tetragonal Na5CoO2Se (space group P4/mmm) by r2SCAN → quadrupole coupling size (O) 0.313 MHz, highest NQR line (O) 0.094 MHz, field gradient Vzz (Se) 1.50 ×10²¹ V/m², field gradient's asymmetry (Se) 0.00
orthorhombic K2MnS2 (space group Ibam) by r2SCAN+rVV10 → quadrupole coupling size (Mn) 14.4 MHz, highest NQR line (Mn) 4.22 MHz, field gradient Vzz (S) -2.81 ×10²¹ V/m², field gradient's asymmetry (S) 0.28, quadrupole coupling size (S) 4.72 MHz, highest NQR line (S) 2.39 MHz